Calculated properties

| Formula | Symmetry | Functional | Net moment [μB per atom] |
|---|---|---|---|
| perovskite-type rubidium niobate | Amm2 | r²SCAN+U | 0.00 |